Calculated properties

Q: What does r²SCAN+rVV10 give for Rb2LiVO4 [Pc]?
A: The magnetization M is 0.00 μB/atom.

Task: estimate the r²SCAN+rVV10 result for ThIrCu [P-6m2].
Answer: magnetization M 0.00 μB/atom

Q: What does r2SCAN give for RbNa(IO3)2 [Pc, no. 7]?
A: The magnetization M is 0.00 μB/atom.

Q: What does r2SCAN give for LiSrAlF6 (LiSAF)?
A: The magnetization M is 0.00 μB/atom.

Task: estimate the r2SCAN result for YTc2Si2 [I4/mmm, no. 139] (remark: the magnetic order is undecided).
Answer: magnetization M 0.10 μB/atom

Q: What does r²SCAN+rVV10 give for MoSe3 [P21/m]?
A: The magnetization M is 0.00 μB/atom.

Q: What does HSE06 give for Cs2O [R-3m, no. 166]?
A: The magnetization M is 0.00 μB/atom.

Task: estimate the r2SCAN result for ZnMoO4 [I41md, no. 109].
Answer: magnetization M 0.00 μB/atom

Task: estimate the r²SCAN+rVV10 result for NO3Cl [P21, no. 4].
Answer: magnetization M 0.00 μB/atom

Q: What does r²SCAN+rVV10 give for Tl3Ag2Te6 [I4/mmm, no. 139]?
A: The magnetization M is 0.00 μB/atom.

Q: What does HSE06 give for Ca2CdAs2 [Cmc21]?
A: The magnetization M is 0.00 μB/atom.

Task: estimate the PBEsol result for SrHgTl2 [P4/mmm, no. 123].
Answer: magnetization M 0.00 μB/atom

Q: What does r2SCAN give for LiCrSe2 [Pnnm, no. 58] (remark: the magnetic order is undecided)?
A: The magnetization M is 0.75 μB/atom.

Task: estimate the r²SCAN+rVV10 result for LuRhSn [P-62m].
Answer: magnetization M 0.00 μB/atom

Q: What does r2SCAN give for LiScHf2N4 [I-4m2, no. 119]?
A: The magnetization M is 0.00 μB/atom.

Task: estimate the r2SCAN result for Heusler Rh2MnGe [Fm-3m, no. 225].
Answer: magnetization M 1.25 μB/atom
In experiments on it, the saturation moment per atom is 1.07 μB (L21, spontaneous magnetisation at 4.2 or 5 K).